DFT results

Calculations on neutral interstitial Ga in Ga5Al3P3As5 [P3m1, No. 156] (48-atom cell) with r²SCAN yield a max. displacement of host atoms of 0.115 Å.
With r²SCAN, we obtain for a neutral Ga interstitial in In3Ga5P8 [Cm] (48-atom cell) a max. displacement of host atoms of 0.142 Å.